MoGeSi [Cmcm, orthorhombic], (001) face, slab thickness = 4.6 Å
functional: PBE
density of states N(E) averaged over approximately E$_F$ ± 0.2 eV: 0.760 states/eV per atom

TaN [P63/mmc], (10-10) surface, 10.0 Å film
functional: PBEsol
density of states N(E) averaged over approximately E$_F$ ± 0.2 eV: 0.388 states/eV per atom

Pt2Mo-type VNi$_2$ [Immm, orthorhombic], (100) face, slab thickness = 5.0 Å
functional: PBE
density of states N(E) averaged over approximately E$_F$ ± 0.2 eV: 1.539 states/eV per atom

PdNiGeSi [Pmm2]
functional: PBE
density of states N(E) averaged over approximately E$_F$ ± 0.2 eV: 0.305 states/eV per atom
mean carrier speed at the Fermi energy: 6.323 10⁵ m/s